* Co4HfZrV4 (Cmmm): DFT-PBEsol volume 14 Å³/atom
* Hf2VCN2 (Immm, #71), biaxial ε_∥ = +1.2%, (001) plane: DFT-PBE (remark: doubtful) volume 11 Å³/atom
* eta-Hf3N2, +2% strain applied along the [0001] axis: DFT-r2SCAN volume 14 Å³/atom
* niobium molybdenum oxide (Nb3MoO8) (C222, #21): SevenNet-0 (machine-learned potential) (remark: doubtful: it relaxed to a cell whose proportions differ from the given one's by over 8%) volume 14 Å³/atom
* TiHfCN (Cm, #8), -0.75% strain applied along the [010] axis: PET-OMAD-S (machine-learned potential) volume 11 Å³/atom
* indium gallium phosphide (In5GaP6) (Cm, #8): DFT-PBE volume 25 Å³/atom
* WTeMo2O12 (I4mm, #107), biaxial ε_∥ = +1%, (001) plane: SevenNet-l3i5 (machine-learned potential) volume 15 Å³/atom
* lanthanum iridium silicide (LaIr3Si2) (P6/mmm, #191), biaxial ε_∥ = -2%, (0001) plane: DFT-r2SCAN volume 16 Å³/atom